Simulation summary

[r2SCAN+rVV10] amorphous organosilicate dielectric (SiCOH) averaging 0.67 methyl groups per silicon atom (simulated as Si27C18O45H54), reaction Si-CH3 + HCl → Si-Cl + CH4 of one molecule with one Si-CH3 bond, transition-state structure for one Si–C bond (initially 1.84 Å) chosen for its low-lying TS, where the attacked Si has 3 O and 1 C neighbors and the leaving C has 3 H and 1 Si, at 109°, 112° and 112° to the bond (remark: the glass is a bond-switching model): imaginary wavenumber with the rest of the glass held still = 195 cm-1, distance from the attacked Si to the leaving C = 2.30 Å, distance from the attacked Si to the molecule's Cl = 2.84 Å, distance from the molecule's Cl to the transferred H = 2.00 Å, distance from the leaving C to the transferred H = 1.18 Å
[r2SCAN+rVV10] hydrogenated silicon nitride glass (SiN:H, H atomic fraction 20%) represented by Si44N62H26, reaction Si-N + H2O → Si-OH + H-N of one molecule with one Si-N bond, at one 1.74 Å bond picked for a low transition state, with the attacked Si bonded to 4 N, and the leaving N to 1 H and 2 Si at angles of 115° and 124° to the bond, at the transition state (remark: the glass is a bond-switching model; the attacked bond doesn't fully break): imaginary wavenumber with the rest of the glass held still = 502 cm-1, distance from the attacked Si to the leaving N = 1.88 Å, distance from the attacked Si to the molecule's O = 1.86 Å, distance from the molecule's O to the transferred H = 1.07 Å, distance from the leaving N to the transferred H = 1.49 Å
[r2SCAN+rVV10] hydrogenated amorphous silicon carbonitride (SiCN:H) with 39% H (modelled as Si36N22C28H54), reaction Si-H + HF → Si-F + H2 of one molecule with one Si-H bond, at one 1.49 Å bond picked as typical, with the attacked Si bonded to 1 H and 3 C, and the leaving H to 1 Si, at the transition state (remark: the glass is a bond-switching model): imaginary wavenumber with the rest of the glass held still = 732 cm-1, distance from the attacked Si to the leaving H = 1.73 Å, distance from the attacked Si to the molecule's F = 2.19 Å, distance from the molecule's F to the transferred H = 1.17 Å, distance from the leaving H to the transferred H = 0.97 Å
[r2SCAN+rVV10] amorphous Si46N32C26H28 (SiCN:H, [H] = 21 at.%), reaction Si-N + NH3 → Si-NH2 + H-N of one molecule with one Si-N bond, at one 1.86 Å bond picked as typical, with the attacked Si bonded to 2 N and 2 C, and the leaving N to 3 Si at angles of 117° and 128° to the bond, at the transition state (remark: the glass is a bond-switching model; a higher saddle may lie on the way): imaginary wavenumber with the rest of the glass held still = 36 cm-1, distance from the attacked Si to the leaving N = 2.71 Å, distance from the attacked Si to the molecule's N = 2.10 Å, distance from the molecule's N to the transferred H = 1.03 Å, distance from the leaving N to the transferred H = 1.63 Å
[r2SCAN+rVV10] SiO2 in a low-density amorphous state, reaction Si-O + HF → Si-F + H-O of one molecule with one Si-O bond, in the activated complex for reaction at Si in 4-fold O coordination, cleaving a typical 1.62 Å bond to O that links 2 Si at an angle of 129° (remark: the glass is a bond-switching model): imaginary wavenumber with the rest of the glass held still = 464 cm-1, distance from the attacked Si to the leaving O = 1.74 Å, distance from the attacked Si to the molecule's F = 1.91 Å, distance from the molecule's F to the transferred H = 1.25 Å, distance from the leaving O to the transferred H = 1.12 Å
[r2SCAN+rVV10] amorphous SiOCN with 11% H (modelled as Si40O40N18C10H14), reaction Si-N + H2O → Si-OH + H-N of one molecule with one Si-N bond, at one 1.76 Å bond picked as typical, with the attacked Si bonded to 2 O and 2 N, and the leaving N to 3 Si at angles of 119° and 124° to the bond, at the transition state (remark: the glass is a bond-switching model): imaginary wavenumber with the rest of the glass held still = 1274 cm-1, distance from the attacked Si to the leaving N = 2.03 Å, distance from the attacked Si to the molecule's O = 1.80 Å, distance from the molecule's O to the transferred H = 1.22 Å, distance from the leaving N to the transferred H = 1.31 Å